Calculated properties

We ran PBE+D3(BJ) on S3W (space group No. 113) and found that its mass density is 3.881 g/cc, its average distance from each atom to its closest neighbor is 2.175 angstrom, its unit-cell parameter a is 11.32 angstrom, its length of lattice vector c is 3.739 angstrom and its shortest interatomic distance involving W is 2.130 angstrom.
When HfN3RuW (space group No. 107) is calculated with PET-OMat-S (machine-learned potential), the cell volume per atom is 10.9 Å³ per atom.
When Au3La (space group No. 123) is calculated with PET-OMAD-S (machine-learned potential), the cell volume per atom is 21.8 Å³ per atom.
When CrMoO6 (space group No. 38) (under biaxial strain of +1.5% in the (001) plane, other dimensions fixed) is calculated with r2SCAN, the m_e* is 0.93 m_e.